First-principles data

monoclinic ZrO2 [P21/c], vacancy on O's site, fourfold O site, charge +2 by DFT (PBEsol) (remark: a lower structure may have been missed; this charge state may not be the stable one) -> distance of the 4th nearest oxygen atom from the vacant lattice site 2.50 Å
alpha-alumina [R-3c, #167], V_Al, charge state -3 by hybrid DFT (HSE06) (remark: a lower structure may have been missed; this charge state may not be the stable one) -> distance of the 3 nearest-neighbour O atoms from the vacant lattice site 2.01 Å, radial distance r of the 4th to 6th nearest O atoms from the vacancy centre 2.11 Å
cubic indium oxide, V_In, S6 site of the In sublattice, net charge -3 by hybrid DFT (HSE06) (remark: a lower structure may have been missed; this charge state may not be the stable one) -> distance of the 6 nearest-neighbour O atoms from the vacant lattice site 2.47 Å
rutile germanium dioxide [P42/mnm, #136], V_Ge, charge state -4 by DFT (PBEsol) (remark: a lower structure may have been missed; this charge state may not be the stable one) -> distance of the 6 nearest-neighbour O atoms from the vacant lattice site 1.99 Å
alpha-beryllium oxide, V_Be, charge state -2 by DFT (PBEsol) (remark: a lower structure may have been missed; this charge state may not be the stable one) -> distance of the 3 nearest-neighbour O atoms from the vacant lattice site 1.79 Å, distance of the 4th nearest oxygen atom from the vacant lattice site 1.83 Å
monoclinic hafnium oxide [P21/c, #14], V_Hf, charge state -4 by DFT (PBEsol) (remark: a lower structure may have been missed; this charge state may not be the stable one) -> distance of the 7th nearest oxygen atom from the vacant lattice site 2.44 Å
B1 magnesium oxide, V_Mg, charge state -2 by DFT (r2SCAN) (remark: a lower structure may have been missed; this charge state may not be the stable one) -> distance of the 6 nearest-neighbour O atoms from the vacant lattice site 2.24 Å